First-principles data

Ni$_{5}$GaAs in P4/mmm | DFT-PBEsol | electron-phonon resistivity at 300 K 13 μΩ-cm
YPt$_{2}$Al in R$\bar{3}$m | DFT-r2SCAN | electron-phonon resistivity at 300 K 14 μΩ-cm
ZrCu2Ge in P63/mmc | DFT-r2SCAN | electron-phonon resistivity at 300 K 29 μΩ-cm
LuSc$_{2}$InN in P4/mmm | DFT-r2SCAN | electron-phonon resistivity at 300 K 23 μΩ-cm
Hf$_{2}$IrAl$_{3}$ in R$\bar{3}$m | DFT-r2SCAN | electron-phonon resistivity at 300 K 24 μΩ-cm
InRh$_{2}$Si in P4/mmm | DFT-PBEsol | electron-phonon resistivity at 300 K 14 μΩ-cm
ZrTaAl$_{4}$ in F$\bar{4}$3m | DFT-PBEsol | electron-phonon resistivity at 300 K 21 μΩ-cm
Ru$_{2}$GaP in P4/mmm | DFT-PBEsol | electron-phonon resistivity at 300 K 6 μΩ-cm
body-centered tetragonal indium, under uniaxial strain of +1.6% in the [110] direction | DFT-PBEsol | electron-phonon resistivity at 300 K 8 μΩ-cm [lab value: unstrained In (I4/mmm): resistivity = 8 μΩ cm (293 K, bulk metal)]
TaTi$_{5}$C$_{3}$N$_{3}$ in P4mm | DFT-r2SCAN | electron-phonon resistivity at 300 K 25 μΩ-cm
LaLuP2 in P4/mmm | DFT-PBEsol (remark: doubtful) | electron-phonon resistivity at 300 K 61 μΩ-cm
Si$_{3}$C in P6$_{3}$mc | DFT-r2SCAN | electron-phonon resistivity at 300 K 45 μΩ-cm
Nb$_{2}$NiAl$_{3}$ in P6$_{3}$/mmc | DFT-r2SCAN | electron-phonon resistivity at 300 K 18 μΩ-cm
Sr2PdAl in R3m | DFT-r2SCAN | electron-phonon resistivity at 300 K 28 μΩ-cm
SrMg$_{2}$PtGa in I4mm | DFT-r2SCAN | electron-phonon resistivity at 300 K 15 μΩ-cm
Y$_{2}$InGe in Amm2 | DFT-r2SCAN | electron-phonon resistivity at 300 K 38 μΩ-cm
LaYNiCu in Amm2 | DFT-r2SCAN | electron-phonon resistivity at 300 K 58 μΩ-cm
AgIrCu in P4/nmm | DFT-PBEsol | electron-phonon resistivity at 300 K 17 μΩ-cm
Nb$_{4}$B$_{2}$SnGe in P$\bar{6}$m2 | DFT-PBEsol | electron-phonon resistivity at 300 K 28 μΩ-cm
WMoPt2 in I4/mmm, on the lattice of WMoRh2 | DFT-PBEsol | electron-phonon resistivity at 300 K 26 μΩ-cm
Hf2N in I41/amd | DFT-PBEsol | electron-phonon resistivity at 300 K 40 μΩ-cm
Cu$_{5}$Si (pentacopper silicide) in R32 | DFT-PBEsol | electron-phonon resistivity at 300 K 8 μΩ-cm
Sn$_{3}$Te in P4/mmm | DFT-PBEsol | electron-phonon resistivity at 300 K 18 μΩ-cm
SrAu$_{2}$PdGe in Imm2 | DFT-PBEsol | electron-phonon resistivity at 300 K 21 μΩ-cm